We ran r2SCAN meta-GGA on Al2Ti5N3 (R-3m) and found that its density is 4.51 g/cm³, its energy above competing phases is 9 meV/atom, its cohesive energy is 5.92 eV/atom and its states at Fermi level is 0.53 per eV per atom.
We ran r2SCAN meta-GGA on Ti3Be7Si2 (C2) and found that its density is 3.39 g/cm³, its energy above competing phases is 59 meV/atom, its cohesive energy is 4.53 eV/atom and its states at Fermi level is 0.17 per eV per atom.
We ran r2SCAN meta-GGA on ordered Ta₀.₅Nb₀.₅N (Pm, #6) and found that its density is 10.96 g/cm³, its energy above competing phases is 6 meV/atom, its cohesive energy is 7.31 eV/atom and its states at Fermi level is 0.09 per eV per atom.
When Mg₂SiB₂ (P6̄m2, #187) is calculated with r2SCAN meta-GGA, the density is 2.55 g/cm³, the energy above competing phases is 140 meV/atom, the cohesive energy is 4.13 eV/atom and the states at Fermi level is 0.20 per eV per atom.
We ran DFT (PBEsol) on RaThHg₂Tl₂ (P6̄m2, #187) and found that its density is 11.54 g/cm³ and its states at Fermi level is 0.55 per eV per atom.
We ran r2SCAN meta-GGA on HfW3 (Immm) and found that its density is 17.90 g/cm³, its energy above competing phases is 176 meV/atom, its cohesive energy is 7.52 eV/atom and its states at Fermi level is 0.68 per eV per atom.
We ran r2SCAN meta-GGA on RbK₃Hg₄Sb₄Te₁₀Se₂ (Pm, #6) and found that its density is 5.33 g/cm³, its energy above competing phases is 17 meV/atom and its cohesive energy is 2.29 eV/atom.
We ran r2SCAN+rVV10 on B₃O₃F₃ (R3̄c, #167) and found that its density is 2.06 g/cm³, its energy above competing phases is 66 meV/atom and its cohesive energy is 6.03 eV/atom.
We ran r2SCAN+rVV10 on PdGeTe (P213) and found that its density is 8.15 g/cm³, its energy above competing phases is 40 meV/atom, its cohesive energy is 3.98 eV/atom and its states at Fermi level is 0.22 per eV per atom.
We ran r2SCAN+U on Nb₂VO₃ (P4/mmm, #123) (without spin polarization) and found that its density is 6.73 g/cm³ and its states at Fermi level is 0.45 per eV per atom.
When La3MgSb5 (P63/mcm) is calculated with r2SCAN meta-GGA, the density is 6.75 g/cm³, the energy above competing phases is 82 meV/atom, the cohesive energy is 3.97 eV/atom and the states at Fermi level is 0.60 per eV per atom.
We ran r2SCAN meta-GGA on Sc₄Nb₄C₃N₅ (R3̄m, #166) and found that its density is 6.08 g/cm³, its cohesive energy is 7.04 eV/atom and its states at Fermi level is 0.206 per eV per atom.
We ran r2SCAN meta-GGA on Ca₂TiNbO₆ (R3, #146) and found that its density is 4.14 g/cm³, its energy above competing phases is 97 meV/atom and its cohesive energy is 6.42 eV/atom.
We ran r2SCAN meta-GGA on BaPbF6 (R-3) and found that its density is 6.32 g/cm³, its energy above competing phases is -29 meV/atom and its cohesive energy is 4.23 eV/atom.
When KZnGa₃P₄ (R3m, #160) is calculated with DFT (PBEsol), the density is 3.83 g/cm³ and the energy above competing phases is 35 meV/atom.
When iridium ditelluride (C2/m, #12) is calculated with vdW-DF-cx, the density is 10.34 g/cm³, the energy above competing phases is 15 meV/atom and the states at Fermi level is 0.32 per eV per atom. As measured, IrTe2 (P-3m1) has a density of 10.3 g/cm³ (X-ray density).
When Ag₂PdO₃ (R32, #155) is calculated with r2SCAN meta-GGA, the density is 7.66 g/cm³, the energy above competing phases is 31 meV/atom and the cohesive energy is 3.36 eV/atom.
We ran r2SCAN meta-GGA on half-Heusler LiCdAs (F-43m) and found that its density is 5.21 g/cm³, its energy above competing phases is -73 meV/atom and its cohesive energy is 2.43 eV/atom.
When zinc phosphide (Ia3̄, #206) is calculated with r2SCAN meta-GGA, the density is 4.69 g/cm³ and the energy above competing phases is 26 meV/atom. As measured, Zn3P2 (P42/nmc) has a density of 4.54 g/cm³ (300 K, X-ray).
When Hg2TeF5 (C2) is calculated with r2SCAN+rVV10, the density is 6.72 g/cm³, the energy above competing phases is 30 meV/atom, the cohesive energy is 2.77 eV/atom and the states at Fermi level is 0.03 per eV per atom.
We ran r2SCAN meta-GGA on V₂WO₆ (P4₂/mnm, #136) and found that its density is 6.69 g/cm³, its energy above competing phases is -20 meV/atom and its cohesive energy is 6.36 eV/atom. Experimentally, it has a density of 6.64 g/cm³ (trirutile, powder, X-ray density).
When MgZnNb₂N₄ (R3m, #160) is calculated with r2SCAN meta-GGA, the density is 6.33 g/cm³, the cohesive energy is 5.30 eV/atom and the states at Fermi level is 0.377 per eV per atom.
We ran r2SCAN meta-GGA on BaBi₂O₆ (P3̄1m, #162) and found that its density is 6.86 g/cm³, its energy above competing phases is -9 meV/atom and its cohesive energy is 4.10 eV/atom.
When rhombohedral arsenic telluride is calculated with r2SCAN+D4, the density is 6.20 g/cm³ and the energy above competing phases is 19 meV/atom. Experimentally, As2Te3 (C2/m) has a density of 6 g/cm³ (300 K).
We ran r2SCAN meta-GGA on La₃Sm₉Sc₇Ga₉Al₃SbO₄₈ (R3, #146) and found that its density is 5.98 g/cm³.
When LuAgMgTe₃ (P6₃mc, #186) is calculated with r2SCAN meta-GGA, the density is 5.99 g/cm³, the energy above competing phases is 28 meV/atom and the cohesive energy is 3.62 eV/atom.
We ran r2SCAN meta-GGA on Cd3InSe4 (I-42m) and found that its density is 5.30 g/cm³, its energy above competing phases is 100 meV/atom, its cohesive energy is 2.61 eV/atom and its states at Fermi level is 0.34 per eV per atom.
We ran r2SCAN meta-GGA on ThCr2Si2-type ScCo₂Si₂ and found that its density is 5.43 g/cm³, its energy above competing phases is -58 meV/atom, its cohesive energy is 5.28 eV/atom and its states at Fermi level is 0.42 per eV per atom.
We ran r2SCAN meta-GGA on sodium tetraborate (I4₁cd, #110) and found that its density is 2.58 g/cm³, its energy above competing phases is -3 meV/atom and its cohesive energy is 6.13 eV/atom. Experiment gives Na2B4O7 (amorphous) a density of 2.4 g/cm³ (described as glassy solid).
When CuBe₂BS₄ (Pmn2₁, #31) is calculated with r2SCAN meta-GGA, the density is 3.21 g/cm³, the energy above competing phases is 5 meV/atom and the cohesive energy is 4.52 eV/atom.
We ran r2SCAN+U on V2W3O14 (P2/c) and found that its density is 5.60 g/cm³ and its energy above competing phases is 38 meV/atom.
When Hg₂CdZnSeS₃ (P2₁, #4) is calculated with r2SCAN+rVV10, the density is 6.42 g/cm³, the energy above competing phases is 42 meV/atom and the cohesive energy is 2.57 eV/atom.